Simulation summary

Calculations on a pair made of gallium-site cadmium and nitrogen-site sulfur in wurtzite gallium mononitride [P63mc] (charge 0, atom: Cd with 3 N at 2.14 to 2.15 Å and 1 S at 2.42 Å, part of the defect) with r2SCAN ΔSCF (remark: such values missed their lab check, which had only other elements) yield a ΔEB(Cd 3d) relative to Cd_Ga (q = -1) of 0.75 eV, a Cd 3d initial-state CLS vs. Cd_Ga (q = -1) of 0.86 eV and a core-hole screening contribution to the Cd 3d binding-energy shift with respect to substitutional Cd_Ga with charge -1 of -0.11 eV. With PBEsol ΔSCF on r2SCAN geometries, we obtain for a pair made of tellurium-site phosphorus and a hydrogen interstitial defect in sphalerite-type cadmium(II) telluride (charge 0, atom: Cd with 1 P at 2.54 Å and 3 Te at 2.87 Å, 2.5 Å from the defect) (remark: such values missed their lab check, which had only other elements) a Cd 3d core-electron binding energy shift (ΔCEBE) relative to the pristine lattice of -0.15 eV.